Computed values

| compound | system | theory | remark | d_1,2 (cation layers numbered from the surface, mean of both surfaces) [Å] | d_2,3 (cation layers numbered from the surface, mean of both surfaces) [Å] | d_3,4 (cation layers numbered from the surface, mean of both surfaces) [Å] |
|---|---|---|---|---|---|---|
| a free-standing (100) film of 6 cation layers cut from monoclinic (P21/c) ZrO2 | at +3% biaxial strain, bare | r2SCAN+rVV10 | not checked against measurements | 2.149 | 2.756 | 2.195 |